According to a mean-field microkinetic model on rev-vdW-DF2 (worse than guessing on published processes), thermal atomic layer deposition of CoSi2 from sequential pulses of Co(acac)3 and Si2H6 on the Si-terminated CoSi2(111) surface (doses: 10 Pa for 2 s then 100 Pa for 10 s, with 5 s purges, acac: acetylacetonate) (remark: this model missed its lab check; growth from the precursor alone may be false; the model has no sink for the precursor's carbon, so any that stays limits growth; no growth of CoSi2, with solid C favoured; that may be false, as this functional puts deposition too far uphill; not yet steady) has a net Co growth per cycle (300 °C) of 0.00 atoms/nm² and a net Si growth per cycle (300 °C) of 0.00 atoms/nm².
According to a mean-field microkinetic model on RPBE//rev-vdW-DF2 (worse than guessing on published processes), thermal ALD, film: CoSi, starting surface: CoSi(100), mixed Co/Si termination, pulse sequence: CoH(PF3)4, SiH4, H2 (doses: 10 Pa for 2 s then 100 Pa for 10 s then 100 Pa for 10 s, with 5 s purges) (remark: this model missed its lab check; growth from the precursor alone may be false; some by-products' volatility is assumed; no growth of CoSi; that may be false, as this functional puts deposition too far uphill) has a net Co growth per cycle (400 °C) of 0.00 atoms/nm² and a net Si growth per cycle (400 °C) of 0.00 atoms/nm².